DFT results

[transition-state theory on RPBE//r2SCAN+rVV10] Si(100)(2×1)-Cl, one Cl atop each dimer atom, etch step (*Si)2(*SiCl)SiCl + HCl(g) → (*Si)2SiCl2 + *SiHCl (HCl breaking the Si-Si dimer bond), simulation cell with a 1.18 nm² cross-section parallel to the surface (remark: r2SCAN+rVV10 missed its lab check on barriers; a lower path may exist): log10 r (r in s⁻¹ per free site) from the gas phase at 1 Torr, 25 °C = -36.3, log10 r (r in s⁻¹ per free site) from the gas phase at 1 Torr, 250 °C = -19.6, log10 r (r in s⁻¹ per free site) from the gas phase at 1 Torr, 600 °C = -10.6
[transition-state theory on rev-vdW-DF2//r2SCAN+rVV10] otherwise Cl-covered Ge(001)-2×1, reaction PH3(g) → PH2* + H* (dissociative adsorption) at the two atoms of one dimer (bare Ge and bare Ge), 2.56 nm² cell (remark: r2SCAN+rVV10 missed its lab check on barriers): log10 r (r in s⁻¹ per free site), from the gas phase at 1 Torr and 400 °C = 3.0, log10 r (r in s⁻¹ per free site), from the gas phase at 1 Torr and 500 °C = 2.9, log k (base 10, s⁻¹) referenced to the adsorbed state, T = 300 °C = 3.0, log k (base 10, s⁻¹) referenced to the adsorbed state, T = 400 °C = 4.4, log k (base 10, s⁻¹) referenced to the adsorbed state, T = 500 °C = 5.4